Calculated properties

r2SCAN+U gives WMoO6 (P21/c) a calculated lowest direct bandgap of 2.08 eV.
r2SCAN meta-GGA predicts that lithium rhodium titanium oxide (LiRhTiO₄) (Imma) has an average volume per atom of 10.6 Å3/atom.
r2SCAN meta-GGA gives intermetallic Co₄Be₁₇Al₃ (P-4m2) a net magnetization of 0.00 μB/atom.
DFT (PBEsol) predicts that a (321)-oriented surface of intermetallic Ta₆AlSn (Pm-3) has a surface energy of 2.40 J/m^2.